Calculated properties

Task: estimate the SCAN result for Zr3SiO8 in No. 38 (at the lattice parameters of Zr3TiO8) (remark: doubtful).
Answer: conduction-band effective mass 1.29 m0

Task: estimate the DFT-LDA result for ordered In0.4Ga0.4Al0.2N in No. 44 (+2% isotropic strain within the (001) plane).
Answer: conduction-band effective mass 0.12 m0

Task: estimate the DFT-LDA result for GeO in No. 36.
Answer: conduction-band effective mass 0.37 m0

Q: What does LDA (VWN) give for ordered PbS0.5Se0.25Te0.25 in No. 6 (+2.25% biaxial strain in (100), no Poisson relaxation)?
A: The conduction-band effective mass is 0.26 m0.

Task: estimate the GLLB-SC result for TiMoN2O2 in No. 12 (+1% isotropic strain within the (010) plane).
Answer: conduction-band effective mass 1.17 m0

Q: What does GGA-PBEsol give for 19H-SiC in P3m1 (+2.25% biaxial strain in the (11-20) plane, other dimensions held)?
A: The conduction-band effective mass is 0.41 m0.
As measured, unstrained SiC (phase not stated) has an electron mass of 0.6 m_e (mean value).

Q: What does revPBE+D3(BJ) give for PbSiBr6 in No. 5 (remark: doubtful)?
A: The conduction-band effective mass is 1.66 m0.

Task: estimate the mBJ result for Be3ZnS2Se2 in No. 156.
Answer: conduction-band effective mass 0.51 m0